amorphous In-Ga-Zn oxide (In:Ga:Zn = 1:1:2), Zn atom (bonded to 4 O; 3.55 Å from the defect) at an O vacancy with one H 4.3 Å away (charge -1; as H on metal; the missing O was bonded to 2 In and 2 Zn; the metals nearest to the vacant site are In at 1.7 Å, Zn at 1.9 Å, Zn at 2.0 Å, Zn at 2.6 Å and Zn at 3.3 Å) | HSE06 on r²SCAN geometries (remark: such values missed their lab check; a learned potential made the glass; it may ionize in a larger cell; metals trap two of the electrons, and in HSE06 such forms are almost never as stable as charge +1; includes a lasting rearrangement of the glass) | quadrupole coupling C_Q of ⁶⁷Zn 12.8 MHz
amorphous GaZnO_x (Ga/Zn = 1/5), Zn atom (bonded to 4 O; 2.95 Å from the defect) at an O vacancy holding one H (charge -1; as H on metal; the missing O was bonded to 1 Ga and 2 Zn; nearest metals Ga at 1.5 Å, Zn at 1.5 Å, Zn at 1.9 Å, Zn at 3.1 Å and Zn at 3.2 Å) | LAK on r²SCAN geometries (remark: such values missed their lab check; a learned potential made the glass; it may ionize in a larger cell; metals trap two of the electrons, and in HSE06 such forms are almost never as stable as charge +1) | quadrupole coupling C_Q of ⁶⁷Zn -31.5 MHz
amorphous InZnO_x (In/Zn = 1/1), Zn atom (bonded to 4 O; 3.41 Å from the defect) at interstitial H (charge -1; as H on metal; nearest metals Zn at 1.6 Å, In at 2.0 Å, In at 2.7 Å, Zn at 2.7 Å and Zn at 2.8 Å) | HSE06 on r²SCAN geometries (remark: such values missed their lab check; a learned potential made the glass; usually not the lowest form at this charge; includes a lasting rearrangement of the glass) | quadrupole coupling C_Q of ⁶⁷Zn 13.8 MHz
amorphous InZnO_x (In/Zn = 1/3), Zn atom (bonded to 4 O at 1.90 to 2.14 Å), defect-free, quenched sample 5 | LAK on r²SCAN geometries (remark: such values missed their lab check; a learned potential made the glass) | quadrupole coupling C_Q of ⁶⁷Zn 37.1 MHz
amorphous GaZnO_x (Ga/Zn = 1/2), Zn atom (neighbours O at 1.91, 1.97, 1.98 and 2.04 Å; nearest metal Zn at 2.77 Å; 3.56 Å from the defect) at interstitial H (charge +1; as a hydroxyl; nearest metals Ga at 2.5 Å, Zn at 2.6 Å, Zn at 2.7 Å, Ga at 2.8 Å and Zn at 3.0 Å) | LAK on r²SCAN geometries (remark: such values missed their lab check; a learned potential made the glass; includes a lasting rearrangement of the glass; the sign means little, as η is near 1) | quadrupole coupling C_Q of ⁶⁷Zn -16.5 MHz | field-gradient asymmetry η 0.95
amorphous oxide with a metal composition of In:Ga:Zn = 1:1:4, Zn atom (bonded to 4 O; 3.72 Å from the defect) at interstitial H (charge -1; as a hydroxyl; nearest metals Zn at 2.3 Å, Zn at 2.7 Å, Zn at 2.7 Å, Ga at 2.8 Å and In at 2.8 Å) | HSE06 on r²SCAN geometries (remark: such values missed their lab check; a learned potential made the glass; metals trap two of the electrons, and in HSE06 such forms are almost never as stable as charge +1; includes a lasting rearrangement of the glass) | quadrupole coupling C_Q of ⁶⁷Zn -24.6 MHz
amorphous Ga-Zn oxide (Ga:Zn = 2:1), Zn atom (bonded to 4 O; 3.41 Å from the defect) at an O vacancy holding one H (charge -1; as H on metal; the missing O was bonded to 2 Ga and 2 Zn; nearest metals Ga at 1.6 Å, Ga at 2.1 Å, Zn at 2.4 Å, Zn at 3.3 Å and Zn at 3.4 Å) | r2SCAN meta-GGA (remark: such values missed their lab check; a learned potential made the glass; metals trap two of the electrons; includes a lasting rearrangement of the glass) | quadrupole coupling C_Q of ⁶⁷Zn 18.5 MHz | field-gradient asymmetry η 0.61
amorphous oxide with a metal composition of In:Ga:Zn = 3:2:1, Zn atom (bonded to 5 O at 1.92 to 2.46 Å), defect-free, quenched sample 4 | r²SCAN with semicore states (remark: such values missed their lab check; a learned potential made the glass) | quadrupole coupling C_Q of ⁶⁷Zn -28.5 MHz
amorphous oxide with a metal composition of In:Ga:Zn = 2:1:3, Zn atom (bonded to 5 O; 3.50 Å from the defect) at an O vacancy (charge +2; the missing O was bonded to 1 In, 1 Ga and 2 Zn; nearest metals Zn at 2.2 Å, Ga at 2.3 Å, Zn at 2.4 Å, In at 2.6 Å and Zn at 3.4 Å) | HSE06 on r²SCAN geometries (remark: such values missed their lab check; a learned potential made the glass) | quadrupole coupling C_Q of ⁶⁷Zn 15.7 MHz
amorphous InZnO_x (In/Zn = 1/2), Zn atom (bonded to 4 O; 2.98 Å from the defect) at an O vacancy (charge +2; the missing O was bonded to 1 In and 3 Zn; nearest metals Zn at 1.9 Å, Zn at 2.3 Å, In at 2.3 Å, Zn at 2.6 Å and Zn at 2.9 Å) | r2SCAN meta-GGA (remark: such values missed their lab check; a learned potential made the glass) | quadrupole coupling C_Q of ⁶⁷Zn -17.9 MHz | field-gradient asymmetry η 0.23
amorphous oxide with a metal composition of In:Ga:Zn = 5:1:6, Zn atom (bonded to 4 O; 3.27 Å from the defect) at an O vacancy with one H 2.6 Å away (charge -1; as H on metal; the missing O was bonded to 2 In and 2 Zn; the metals nearest to the vacant site are In at 1.6 Å, In at 1.9 Å, Zn at 2.6 Å, Zn at 2.7 Å and Zn at 2.9 Å) | HSE06 on r²SCAN geometries (remark: such values missed their lab check; a learned potential made the glass; it may ionize in a larger cell; metals trap two of the electrons, and in HSE06 such forms are almost never as stable as charge +1) | quadrupole coupling C_Q of ⁶⁷Zn 21.9 MHz
amorphous oxide with a metal composition of In:Ga:Zn = 3:1:1, Zn atom (bonded to 4 O at 1.96 to 2.12 Å), defect-free, quenched sample 8 | r²SCAN with semicore states (remark: such values missed their lab check; a learned potential made the glass; the sign means little, as η is near 1) | quadrupole coupling C_Q of ⁶⁷Zn 17.8 MHz
amorphous GaZnO_x (Ga/Zn = 1/1), Zn atom (bonded to 4 O at 1.95 to 2.13 Å), defect-free, quenched sample 6 | r²SCAN with semicore states (remark: such values missed their lab check; a learned potential made the glass) | quadrupole coupling C_Q of ⁶⁷Zn 20.1 MHz
amorphous In-Zn oxide (In:Zn = 1:5), Zn atom (bonded to 4 O at 1.90 to 2.11 Å), defect-free, quenched sample 5 | r²SCAN with semicore states (remark: such values missed their lab check; a learned potential made the glass) | quadrupole coupling C_Q of ⁶⁷Zn 20.7 MHz
amorphous In-Ga-Zn oxide (In:Ga:Zn = 1:3:6), Zn atom (bonded to 4 O; 3.70 Å from the defect) at an O vacancy (charge +2; the missing O was bonded to 2 Ga and 2 Zn; nearest metals Zn at 2.1 Å, Ga at 2.5 Å, Zn at 2.5 Å, Ga at 3.3 Å and Ga at 3.3 Å) | LAK on r²SCAN geometries (remark: such values missed their lab check; a learned potential made the glass; includes a lasting rearrangement of the glass) | quadrupole coupling C_Q of ⁶⁷Zn 14.5 MHz
amorphous In-Ga-Zn oxide (In:Ga:Zn = 1:4:1), Zn atom (bonded to 4 O; 3.23 Å from the defect) at an O vacancy holding one H (charge -1; as H on metal; the missing O was bonded to 2 Ga and 1 Zn; nearest metals Ga at 1.5 Å, Ga at 1.5 Å, Zn at 2.1 Å, Zn at 3.5 Å and Zn at 3.6 Å) | LAK on r²SCAN geometries (remark: such values missed their lab check; a learned potential made the glass; metals trap two of the electrons, and in HSE06 such forms are almost never as stable as charge +1) | quadrupole coupling C_Q of ⁶⁷Zn 15.9 MHz
amorphous In-Ga-Zn oxide (In:Ga:Zn = 2:1:2), Zn atom (bonded to 4 O at 1.90 to 2.05 Å), defect-free, quenched sample 7 | r²SCAN with semicore states (remark: such values missed their lab check; a learned potential made the glass; the sign means little, as η is near 1) | quadrupole coupling C_Q of ⁶⁷Zn -19.4 MHz
amorphous In-Ga-Zn oxide (In:Ga:Zn = 5:1:3), Zn atom (bonded to 4 O at 1.90 to 2.10 Å), defect-free, quenched sample 6 | r²SCAN with semicore states (remark: such values missed their lab check; a learned potential made the glass) | quadrupole coupling C_Q of ⁶⁷Zn -29.0 MHz
InGaZnO4 in the amorphous phase, Zn atom (bonded to 4 O and 1 H; to 4 O without the defect; 2.00 Å from the defect) at an O vacancy with one H 2.2 Å away (charge -1; as H on metal; the missing O was bonded to 1 Ga and 2 Zn; the metals nearest to the vacant site are Zn at 1.6 Å, Ga at 1.7 Å, Zn at 1.7 Å, Zn at 2.7 Å and Zn at 3.3 Å) | HSE06 on r²SCAN geometries (remark: such values missed their lab check; a learned potential made the glass; it may ionize in a larger cell; metals trap two of the electrons, and in HSE06 such forms are almost never as stable as charge +1) | quadrupole coupling C_Q of ⁶⁷Zn -25.3 MHz